Simulation summary

## monoclinic hafnium dioxide, defect pair of an oxygen self-interstitial and titanium at the hafnium position, charge -1, spin 1/2, about C1 symmetry, nucleus: O with 3 Hf at 2.05 to 2.10 Å, 4.43 Å from the atom with the most spin
PBEsol on HSE06 geometries results
remark: this charge is never the stable one; the sign means little, as η is near 1
¹⁷O quadrupole coupling constant: -0.62 MHz